Calculated properties

1. CuBiOTe in P4/nmm: v2-sregTM electronic density of states near the Fermi level (within about 0.2 eV) 0.078 states/eV per atom
2. Sr2IrH5 in I4mm: GGA-PBEsol hole effective mass mh* harmonically averaged over directions 1.139 m0, G_VRH 29.29 GPa, E_Hill 72.62 GPa, elastic modulus C11 78.49 GPa, elastic modulus C12 33.90 GPa
3. HgCd3Se2Te2 in Cmm2: PET-OMat-S (machine-learned potential) mean atomic volume 33.2 Å³ per atom
4. Ca2Ga4SO7 in R3m: GGA-PBEsol hole effective mass mh* harmonically averaged over directions 0.822 m0, G_VRH 30.48 GPa, E_Hill 84.48 GPa, elastic modulus C11 185.2 GPa, elastic modulus C12 139.4 GPa
5. CaLa2Ru in R-3m: GGA-PBEsol electronic density of states near the Fermi level (within about 0.2 eV) 0.730 states/eV per atom, average Fermi velocity 2.706 10⁵ m/s, G_VRH 11.67 GPa, E_Hill 30.33 GPa, elastic modulus C11 53.25 GPa, elastic modulus C12 18.41 GPa
6. BaAg2AlSn in Imm2: r²SCAN mass density 6.512 g cm⁻³, mean distance to the closest neighbouring atom 2.848 Å, a-axis length 4.676 Å, cell length b 4.795 Å, lattice constant c 11.35 Å, average distance from the Al site to its 5 nearest neighbors 2.721 Å
7. Ba3La in Pm-3m: HSE (remark: doubtful) electronic density of states near the Fermi level (within about 0.2 eV) 1.788 states/eV per atom
8. In2Ga2P3Sb in R3m: PET-OMAD-S (machine-learned potential) G_VRH 31.16 GPa, E_Hill 80.12 GPa, elastic modulus C11 107.9 GPa, elastic modulus C12 40.37 GPa, elastic modulus C13 35.39 GPa, elastic modulus C33 122.7 GPa